compound & symmetry & case & theory & remark & result \\
\hline
(101)-oriented α-cristobalite SiO$_{2}$ with a single-silanol surface concentration of 4.9 × 10¹⁴ cm⁻² & - & N atom (in C12H33N4Ti; bonded to 2 C and Ti; N-C 1.45 to 1.46 Å, N-Ti 1.90 Å; one of 2 alike) of reacted Ti(NEtMe)4 (turned into C12H33N4Ti (with H from the slab, on O)), surface coverage 0.61 nm⁻² & HSE06 ΔSCF on r2SCAN+rVV10 geometries & not checked against measurements; other products may be lower & core-level N 1s binding-energy shift (relative to N bonded to 2 C and Ti in gaseous Ti(NEtMe)4) 0.33 eV \\
hydroxylated (-111) surface of monoclinic HfO$_{2}$ with 2.3 terminal OH/nm² and 2.3 bridging OH/nm² & - & band of the bend of OH bonded to Hf and Zn (the higher in wavenumber of 2 such; one mode per cell) at the reacting site after the step O-H* + ZnEt2 → O-ZnEt* + C2H6, 1.3 nm² supercell & r2SCAN+rVV10 & not checked against measurements; the product may have lower forms & infrared intensity (per cell, field normal to the surface) 39 km/mol \\
tungsten (W) & Im-3m & unsupported 4.04-nm-thick nanosheet with (110) faces, made, 18-monolayer film, J ∥ [1-1-1], 300 K & RPBE on rescaled r2SCAN geometries & not checked against measurements & ballistic conductance per width 47.4 G₀/nm; ballistic conductance per cross-sectional area 0.903 ×10¹⁵ S/m²; ratio to the bulk's ballistic conductance per area 1.05; ratio to the bulk's conductivity (at the same constant relaxation time) 0.926 \\
bare (110) face of NiAl & - & C atom (in C5MoO5; bonded to O and Mo; one of 5 alike) of reacted Mo(CO)6 (split into C5MoO5 (on Al and Ni) and CO (on Ni)), surface coverage 1.08 nm⁻² & RPBE ΔSCF on r2SCAN+rVV10 geometries & its lab check passed, but had no case like this; other products may be lower & core-level C 1s binding energy (from the Fermi level, calibrated to one measured line) 285.94 eV \\
wurtzite gallium nitride & P6$_{3}$mc & Ga-site Mo (Mo$_{Ga}$), q = +1, spin state 2S = 2 & r2SCAN + T-matrix & not checked against measurements; the defect's scattering is probably a little low; a weak resonance can come from the cell's size; leaves out scattering by the defect's spin or reorientation & resonant phonon-scattering frequency 3.2 THz \\
one iridium atom on an unsupported, defect-free monolayer of 1H-WS$_{2}$ & - & - & rev-vdW-DF2 on r2SCAN+rVV10 geometries & not checked against measurements & barrier to pass through the sheet from where it lands 3.78 eV \\
free-standing (111) slab of polar orthorhombic (Pca21) Hf$_{0.5}$Zr$_{0.5}$O$_{2}$ with 5 cation layers & - & polar along c, Hf and Zr ordered in alternate layers, positive face with 3 adsorbed H$_{2}$O minus 1 H⁺, negative face with 3 adsorbed H$_{2}$O plus 1 H⁺, all per 45 Å² & r2SCAN+rVV10 & not checked against measurements & change from the bulk in the spacing between cation layers 1 and 2 (counted from the polarization's positive face) 0.4 %; change from the bulk in the spacing between cation layers 2 and 3 (counted from the polarization's positive face) 0.0 %; change from the bulk in the spacing between cation layers 3 and 4 (counted from the polarization's positive face) 0.0 %; change from the bulk in the spacing between cation layers 4 and 5 (counted from the polarization's positive face) -0.2 % \\
the gas-phase dissociative electron attachment e⁻ + CH2NHMe → CH3NHCH + H⁻ & - & parent molecule: methylaminomethyl radical & r2SCAN-D4//ωB97X-D3(BJ) & not checked against measurements & thermochemical threshold energy at 0 K 2.52 eV \\
bare (10-10) face of AlN & - & Si atom (in C4H13N2Si; bonded to H and 2 N, and to N of the surface) of reacted SiH(NMe2)3 (split into C4H13N2Si (on Al and N) and C2H6N (on Al)), surface coverage 1.08 nm⁻² & r2SCAN on r2SCAN+rVV10 geometries & other products may be lower & Bader charge of Si (ground state) 2.91 e; Bader charge of Si (with the core hole, counting its charge) 2.54 e; adsorbate's gain of Bader electrons with the core hole (which overstates the charge transfer) 0.39 \\
carbon (C) & Fd-3m & tensile axis ∥ [221], all other σ$_{ij}$ = 0 & RPBE & - & true tensile stress (at 1% tensile strain) 10.9 GPa; true tensile stress (at 2.5% tensile strain) 25.9 GPa; true tensile stress (at 5% tensile strain) 47.3 GPa; true tensile stress (at 7.5% tensile strain) 64.3 GPa; true tensile stress (at 10% tensile strain) 76.6 GPa; true tensile stress (at 12.5% tensile strain) 83.1 GPa \\
(Al,Ce):HfO$_{2}$, tetragonal P42/nmc, 6.25% Al plus 3.12% Ce cation-site substitution with compensating vacancies on 1.56% of O sites & - & zero external stress, random alloy modelled by one Hf$_{29}$Al$_{2}$CeO$_{63}$ SQS & DFT-PBEsol & not checked against measurements; the tetragonal cell is distorted, and is tetragonal only on average & mean optical permittivity 5.10 \\
rhombohedral molybdenum disulfide & - & Mo-site B (B$_{Mo}$) & r2SCAN+rVV10 with HSE06 band edges & such peaks were too low in GaN; this method missed its lab check on levels & emission peak if radiative (electron capture at charge 0) 0.99 eV \\
SiH3N(CH3)2 adsorbed on Si-terminated TaSi2(10-12) & - & - & rev-vdW-DF2 & this method missed its lab check on binding energies; some starts fell apart, so it may be short-lived & harmonic free energy of adsorption at 10 Pa (200 °C) -0.19 eV; harmonic free energy of adsorption at 10 Pa (300 °C) 0.11 eV; harmonic free energy of adsorption at 10 Pa (400 °C) 0.41 eV \\
α-alumina & R-3c & vacancy-Si pair (V$_{O}$–Si$_{Al}$), charge 0, spin 1/2, about C1 symmetry, nucleus: O with 1 Si at 1.78 Å and 3 Al at 1.86 to 2.03 Å, 1.78 Å from the atom with the most spin & r2SCAN on HSE06 geometries & this charge is never the stable one & quadrupole coupling eQVzz/h of ¹⁷O 3.03 MHz; net spin on the atom (in its Voronoi cell) 0.024 electrons \\
disordered RuO2 layer on Ru(0001), with 3.8 OH per nm² (a model of ruthenium's native oxide) & - & reaction OH* + BuPO3H2 → O2P(OH)Bu* + H2O (BuPO3H2 = butylphosphonic acid), 1.57 nm² cell & rev-vdW-DF2//r2SCAN+rVV10 & not checked against measurements; its electronic state is in doubt; one patch of a glass that a learned potential made; the path is probably at a poor site & reaction energy (from the separated reactants to the adsorbed products) -1.62 eV; reaction energy (from the separated reactants to the separated products) -0.53 eV; desorption energy of the gaseous product 1.09 eV \\
gas-phase dissociative ionization e⁻ + EtCOMe → CH3CH2C(O)CH2 + H⁺ + 2 e⁻ & - & parent molecule: 2-butanone & r2SCAN-D4//ωB97X-D3(BJ) & - & thermochemical threshold energy at 0 K 17.46 eV \\